Computed values

Formula; Space group; Case; Method; Remark; Result
HfCuGe (hafnium copper germanide); P63/mmc, no. 194; non-spin-polarized; DFT-r2SCAN; -; bulk modulus 149 GPa
CaRhF6 (calcium rhodium fluoride); R-3, no. 148; -; DFT-r2SCAN; the magnetic order is undecided; "largest atomic moment 0.59 μB; magnetisation 0.10 T; lead of parallel spins over the best other order 0.0 meV per magnetic atom"
Cs3GeTe3; C2/m, no. 12; -; DFT-PBE; -; "density 4.16 g/cm³; energy above competing phases -52 meV/atom; cohesive energy 2.72 eV/atom"
cubic double perovskite OsMgBa2O6; -; -; DFT-r2SCAN; -; "energy given off on taking up CO2 1.27 eV per molecule; mass that the first step takes up as CO2 15.0 %"